Relaxed structures from a DFT study of SiH3SiH adsorbed on Si-terminated ZrSi2(021) (axes c < a < b)

They can include metastable forms and reference structures, such as a clean host or a free molecule. Learned potentials proposed many of the starting structures, and made any amorphous part.

A slab (H4Si38Zr18), relaxed in rev-vdW-DF2 with the first 30 atoms held:
60
Lattice="9.9472 0 0 -3.7619 9.2084 0 0 0 25" pbc="T T F"
Si 2.498 0.55 6
Si 4.559 3.619 6
Si 6.621 6.689 6
Si 7.399 1.712 6.352
Si -0.487 4.781 6.352
Si 1.575 7.851 6.352
Zr 9.669 0.187 7.045
Zr 1.783 3.256 7.045
Zr 3.845 6.326 7.045
Zr 4.782 1.242 7.301
Zr 6.844 4.311 7.301
Zr -1.041 7.381 7.301
Si -0.833 2.787 7.994
Si 1.229 5.856 7.994
Si 3.291 8.926 7.994
Si 2.007 0.879 8.345
Si 4.068 3.949 8.345
Si 6.13 7.018 8.345
Si 5.917 2.707 9.291
Si -1.969 5.777 9.291
Si 0.093 8.846 9.291
Si 8.756 0.8 9.642
Si 0.871 3.869 9.642
Si 2.932 6.939 9.642
Zr 3.141 2.345 10.335
Zr 5.202 5.414 10.335
Zr -2.683 8.484 10.335
Zr 6.14 0.33 10.591
Zr 8.202 3.4 10.591
Zr 0.316 6.469 10.591
Si 0.516 1.888 11.257
Si 2.566 4.945 11.259
Si 4.637 8.022 11.281
Si 5.391 3.044 11.655
Si -2.466 6.11 11.665
Si -0.415 9.207 11.651
Si 7.225 1.823 12.583
Si -0.657 4.896 12.631
Si 1.406 7.968 12.585
Si 2.261 2.934 12.989
Si 4.279 5.961 12.967
Si -3.546 9.118 12.972
Zr 6.6 4.427 13.648
Zr -1.239 7.569 13.641
Zr 4.556 1.392 13.658
Zr -0.39 2.46 13.827
Zr 1.69 5.565 13.835
Zr 3.687 8.658 13.877
Si 5.965 7.106 14.354
Si 1.838 1.027 14.522
Si 3.863 4.045 14.524
Si 7.035 1.999 14.921
Si 1.169 8.075 14.923
Si -0.75 4.921 15.012
Si -2.433 6.228 15.815
H 3.673 8.667 16.029
Si 4.909 7.803 16.376
H 4.367 6.66 17.161
H 5.777 8.702 17.186
H 7.263 6.28 17.291
